trigonal Mg4Pd2Ag3(10-10) surface (space group P-3m1, trigonal), d_slab = 3.9 Å by AM05 (remark: doubtful) => average DOS within approximately ±0.2 eV of the Fermi level 0.292 states/eV per atom
trigonal ZrTiAs2(11-20) surface (space group P-3m1, trigonal), d_slab = 9.2 Å by DFT-HSE06 => average DOS within approximately ±0.2 eV of the Fermi level 0.450 states/eV per atom
tetragonal YTi2Rh2(100) surface (space group I4/mmm, tetragonal), d_slab = 8.4 Å by TM => average DOS within approximately ±0.2 eV of the Fermi level 1.338 states/eV per atom
rhombohedral Ti2SbTe2 (space group R-3m, rhombohedral), ultrathin sheet, 3 layers thick by HSEsol => average DOS within approximately ±0.2 eV of the Fermi level 0.431 states/eV per atom
Ta4GaAlC2 (space group P-6m2), (11-20) surface, 6.2 Å film by r2SCAN+D3(BJ)-ATM => average DOS within approximately ±0.2 eV of the Fermi level 0.531 states/eV per atom
tetragonal SrIrBN(100) surface (space group P4/nmm, tetragonal), d_slab = 5.6 Å by DFT-r2SCAN => average DOS within approximately ±0.2 eV of the Fermi level 0.311 states/eV per atom
ZrCoGe (space group Pnma), (010) surface, 9.7 Å film by DFT-PBEsol => average DOS within approximately ±0.2 eV of the Fermi level 0.877 states/eV per atom
tetragonal BaAu2SnSb(100) surface (space group I-4m2, tetragonal), d_slab = 4.7 Å by DFT-PBEsol => average DOS within approximately ±0.2 eV of the Fermi level 0.621 states/eV per atom
TaMo, (001)-cut slab, thickness ≈ 11 Å, indexed as {110} in the underlying cubic cell, W substituted for the outermost Ta by HLE17 => average DOS within approximately ±0.2 eV of the Fermi level 0.727 states/eV per atom
tetragonal Sr2Sb2Te(101) surface (space group I4/mmm, tetragonal), d_slab = 16.6 Å by DFT-PBEsol (remark: doubtful) => average DOS within approximately ±0.2 eV of the Fermi level 0.124 states/eV per atom
LaRhBN (space group P4/nmm) by DFT-r2SCAN => average DOS within approximately ±0.2 eV of the Fermi level 0.204 states/eV per atom
hexagonal Sc3ZnAl3Ge2 (space group P-62m, hexagonal) by DFT-r2SCAN => average DOS within approximately ±0.2 eV of the Fermi level 0.463 states/eV per atom
tetragonal Co5GeSi4(110) surface (space group P4/m, tetragonal), d_slab = 13.6 Å by BEEF-vdW => average DOS within approximately ±0.2 eV of the Fermi level 0.446 states/eV per atom
Au2SnSb2 (space group R-3m), (10-11) surface, 10.6 Å film by MS-B86bl => average DOS within approximately ±0.2 eV of the Fermi level 0.436 states/eV per atom
IrAuSn4 (space group P4/mmm), (101) surface, 15.0 Å film by OFR2 => average DOS within approximately ±0.2 eV of the Fermi level 0.413 states/eV per atom
MgYAl (space group P63/mmc), (10-10) surface, 17.4 Å film by DFT-PBEsol => average DOS within approximately ±0.2 eV of the Fermi level 0.663 states/eV per atom